HSE06 ΔSCF on r²SCAN geometries gives a Zn atom (neighbours O at 1.92, 1.94 and 2.00 Å; H at 1.62 Å; nearest metal Ga at 2.98 Å; 1.62 Å from the defect) at interstitial H (charge -1; as H on metal; nearest metals Zn at 1.6 Å, In at 1.8 Å, Ga at 2.5 Å, Zn at 3.0 Å and In at 3.2 Å) in amorphous InGaZnO4 cooled from the melt at 270 K/ps (remark: not checked against measurements; a learned potential made the glass; usually not the lowest form at this charge; without the cell's charged background, about 0.2 eV higher per unit of positive charge) a ΔE_B(Zn 2p) with respect to the pristine-film Zn average of 0.06 eV.